DFT results

Crystal	Space group	Method	Remark	Elastic constant (C44) [GPa]	Elastic constant (C55) [GPa]	Elastic constant (C66) [GPa]
BaBi2O6	Fddd	r2SCAN meta-GGA	elastically unstable	44.3	-6.6	28.9